compound	case	theory	remark	core-level C 1s binding-energy shift (relative to C bonded to H and 2 C in gaseous Hhfac, after adding the adsorbate-free surface's work function) [eV]	initial-state part of the C 1s shift (relative to C bonded to H and 2 C in gaseous Hhfac, after adding the adsorbate-free surface's work function) [eV]	final-state (screening) part of the C 1s shift (relative to C bonded to H and 2 C in gaseous Hhfac, after adding the adsorbate-free surface's work function) [eV]
CoSi2(111) (bare, Si-Co-Si termination)	C atom (bonded to H and 2 C, and to Co of the surface) of intact adsorbed hexafluoroacetylacetone (enol), adsorption density 0.91 nm⁻²	r²SCAN ΔSCF on r²SCAN+rVV10 geometries	not checked against measurements	-2.22	0.81	-3.03